Simulation summary

Q: What does r2SCAN meta-GGA give for Cu substituting for Hf in AlB2-type HfB2 [P6/mmm] (1 in 8)?
A: The average DOS within approximately ±0.4 eV of the Fermi level is 0.141 states/eV per atom.

Q: What does r2SCAN meta-GGA give for the point defect Va_Y⁰ in tetragonal YCuIn₅ [P4/mmm, No. 123] (supercell size: 28 atoms)?
A: The average DOS within approximately ±0.4 eV of the Fermi level is 0.431 states/eV per atom.

Q: What does r2SCAN+rVV10 give for Zr3VS8 [R-3m]?
A: The magnetic moment is 0.08 Bohr magnetons per atom.

Task: estimate the HSE06 hybrid DFT result for a neutral As vacancy (5-fold site) in MoAs2 [Cmc21] (36-atom cell).
Answer: average DOS within approximately ±0.4 eV of the Fermi level 0.354 states/eV per atom

Task: estimate the r2SCAN+D3(BJ)-ATM result for the (11-20) surface of HfZrNb2N4 [P3m1] (7.6 Å film).
Answer: average DOS within approximately ±0.2 eV of the Fermi level 0.520 states/eV per atom

Q: What does HSE06 hybrid DFT give for the point defect Oᵢ⁰ in orthorhombic UWB₄ [Cmmm, No. 65] (supercell size: 24 atoms)?
A: The average DOS within approximately ±0.4 eV of the Fermi level is 0.234 states/eV per atom, the near-EF spin polarization is -1.54 % and the highest spin magnetic moment among all atomic sites is 1.596 μB.

Task: estimate the DFT (PBEsol) result for the tetragonal MoFePtNi (100) surface [I4̄m2, No. 119] (7.2 Å thick film).
Answer: magnetic moment 0.47 Bohr magnetons per atom

Q: What does r2SCAN meta-GGA give for the fergusonite cerium niobate (010) surface (5.6 Å thick film) (remark: doubtful: it includes the strain energy of another functional's geometry)?
A: The specific surface energy is 1.09 J/m^2.